Computed values

Q: What does r2SCAN give for Sn on Hf's site next to a vacancy of O in monoclinic HfO2 (space group P21/c) (charge +2, on the O site with 3 Hf at 2.04 to 2.14 Å, atom: Hf with 6 O at 2.03 to 2.19 Å, 2.3 Å from the defect)?
A: The net Bader charge on Hf in the ground state is 2.59 e and the change in Hf Bader charge relative to the perfect crystal is -0.06 e.

Task: estimate the r2SCAN result for a free-standing 1.04 nm thick (100) film of RuAl (space group Pm-3m) (7 atomic layers, both faces Al-terminated, with 5.6 N atoms/nm² adsorbed in an ordered layer on the top face, 300 K, current along [011]) (remark: not checked against measurements).
Answer: ballistic electrical conductance per unit transverse length 7.37 G₀/nm, ballistic conductance normalised to cross-sectional area 0.547 ×10¹⁵ S/m², ballistic conductance per unit area normalised by its bulk value 0.402, conductivity ratio σ/σ_bulk assuming equal, constant relaxation times 0.442 and ballistic conductance relative to the clean film along the same crystal direction 0.735

Task: estimate the HSE06 result for tetragonal ZrO2 in P42/nmc with La at 3.12% and Y at 3.12% of the cation sites and O vacancies at 1.56% of the O sites for charge neutrality (stress-free, one quasi-random Zr30LaYO63 cell) (remark: not checked against measurements).
Answer: min(apc, bpc, cpc) 5.103 Å, intermediate axis length of the pseudocubic unit cell 5.106 Å and longest edge of the pseudocubic cell 5.212 Å

Task: estimate the LAK + Boltzmann transport with a constant mean free path result for monoclinic Ni4B3 (r2SCAN structure, axes b < a < c) (remark: the same calculation in r2SCAN missed its lab check).
Answer: apparent carrier concentration from the magnitude of the mean Hall coefficient at 295 K 5.79 ×10²² cm⁻³ and Hall mobility per nm of mean free path at 295 K 0.665 cm²/(V s)

Task: estimate the r2SCAN result for fluorine substituting for oxygen in amorphous InGaZnO4 generated with a cooling rate of 3 K/ps (remark: a learned potential made the glass; not checked against measurements).
Answer: site-to-site standard deviation of the oxygen vacancy filling energy (from ½F2, charge 0 → +1, EF at the conduction band minimum) 0.39 eV and site-to-site standard deviation of the oxygen vacancy filling energy (from ½F2, charge +2 → +1, EF at the conduction band minimum) 0.65 eV

Q: What does HSE06 (partly with r2SCAN force constants) + T-matrix and Boltzmann transport give for a Hf substitutional on Sn in rutile tin dioxide (space group No. 136) (neutral, 1e20 defects/cm³) (remark: the same calculation in r2SCAN missed its lab check)?
A: The average mass-only phonon-defect scattering rate at 1.5 THz is 0.25 ns⁻¹, the average mass-only phonon-defect scattering rate at 2 THz is 1.1 ns⁻¹, the average mass-only phonon-defect scattering rate at 3 THz is 15 ns⁻¹, the average mass-only phonon-defect scattering rate at 4 THz is 17 ns⁻¹, the average mass-only phonon-defect scattering rate at 6 THz is 13 ns⁻¹ and the average mass-only phonon-defect scattering rate at 8 THz is 9.6 ns⁻¹.

Task: estimate the transition-state theory on r2SCAN+rVV10 result for the reaction [C2H3O2]* + HfCpCl3 → Cl* + [C2H3O2]Hf(C5H5)Cl2 (HfCpCl3 = trichloro(cyclopentadienyl)hafnium) at a full inhibitor layer of acetic acid (bound by AcOH + OH* → C2H3O2* + H2O; 3.4 per nm²) on amorphous SiO2 with 4.1 OH per nm² (1.45 nm² cell, gas at 10 Pa) (remark: not checked against measurements; one patch of a glass that a learned potential made; the slab has a lower form; with estimated vibrations).
Answer: Ea for desorption of the gaseous product (Arrhenius, 250 °C) 0.98 eV, log10 of the attempt frequency for desorption of the volatile product in s⁻¹ at 250 °C 19.8 and common logarithm of k_des in s⁻¹ for the volatile product at 250 °C 10.4

Q: What does r2SCAN + T-matrix and Boltzmann transport give for the W interstitial in Si (silicon) (neutral) (remark: this method missed its lab check)?
A: The threshold defect concentration (10% decrease in lattice thermal conductivity κ_lat, 300 K) is 1.7e+18 per cm³ and the threshold defect concentration (50% decrease in lattice thermal conductivity κ_lat, 300 K) is 2.7e+19 per cm³.

Q: What does r2SCAN give for an O atom (bonded to 2 In and 2 Zn; 2.86 Å from the defect) at an O vacancy (charge +2; the missing O was bonded to 4 In; nearest metals In at 1.7 Å, In at 2.1 Å, In at 2.3 Å, In at 2.5 Å and Zn at 3.2 Å) in amorphous In-Ga-Zn oxide (In:Ga:Zn = 5:1:6) (remark: such values missed their lab check; a learned potential made the glass; includes a lasting rearrangement of the glass)?
A: The ¹⁷O NMR quadrupolar coupling parameter C_Q is 2.03 MHz and the electric-field-gradient (EFG) asymmetry η is 0.86.

Task: estimate the RPBE//rev-vdW-DF2 result for the reaction CH2C(O)O* → CH2* + CO2* on Ru(0001) (remark: not checked against measurements).
Answer: surface reaction energy ΔE, each adsorbate in its own cell 0.34 eV

Q: What does r2SCAN give for Co on Y's site in YAl3N4 (space group Cm) (an ordered alloy) (remark: this charge state isn't settled)?
A: The net atomic charge of Co from Bader analysis, defect charge state +1 is 1.29 e.

Q: What does transition-state theory on rev-vdW-DF2//r2SCAN+rVV10 (no better than guessing on published processes) give for the initial uptake of tricarbonyl(trimethylenemethane)ruthenium after the inhibitor butanal (100 Pa; a layer with a one-molecule gap in each cell wherever it stays) on bare Ru(0001) versus amorphous Al2O3 with 7.2 OH per nm² (precursor at 10 Pa) (remark: this method missed its lab check on sticking probabilities; first steps on ideal surfaces, not a film's selectivity; one patch of a glass that a learned potential made; the limits are for a further step that takes 1 s or no time; the slab has a lower form; this approach missed its lab check on selectivity; uptake on Al2O3 is rough; uptake on Ru(0001) is rough)?
A: The lower bound on log10(r_uptake on Ru(0001) / r_uptake on Al2O3) at 150 °C is 5.6, the lower bound on log10(r_uptake on Ru(0001) / r_uptake on Al2O3) at 250 °C is 4.9, the lower bound on log10(r_uptake on Ru(0001) / r_uptake on Al2O3) at 350 °C is 4.4, the log10(uptake rate on Ru(0001) / uptake rate on Al2O3) at 150 °C, upper limit is 9.3, the log10(uptake rate on Ru(0001) / uptake rate on Al2O3) at 250 °C, upper limit is 8.0 and the log10(uptake rate on Ru(0001) / uptake rate on Al2O3) at 350 °C, upper limit is 7.9.